First-principles data

## clean Rh(111), F atom (bonded to C; one of 6 alike) of intact adsorbed hexafluoroacetylacetone (enol), surface concentration Γ = 1.01 nm⁻²
PBEsol ΔSCF on r2SCAN+rVV10 geometries results
remark: not checked against measurements
core-level F 1s binding-energy shift (relative to F bonded to C in gaseous Hhfac, 1.32 Å from its heavy neighbour, after adding the adsorbate-free surface's work function): -2.21 eV

## amorphous phase of La2O3
HSE06 on r2SCAN+rVV10 cells results
remark: a learned potential made the glass
calculated band gap including tail states: 4.79 eV